## SnSi4C5 in R3m, rhombohedral
PBEsol results
volume per atom: 11.4 Å^3/atom